Computed values

compound  space group  system  theory  result
Na18Mg18RhSnBi16  P4mm, no. 99  (001) facet  r²SCAN  adsorption energy of whole CH4 in r2SCAN -0.12 eV
ordered Cd0.8Zn0.2Te  R3m, no. 160  -  HSE06+D3  net magnetic moment 0.00 μB per atom